Computed values

wurtzite LiBr [P63mc] by DD-r²SCANH with spin-orbit coupling => smallest vertical gap relative to the band gap E<sub>g</sub>, both from DD-r2SCANH 0.00 eV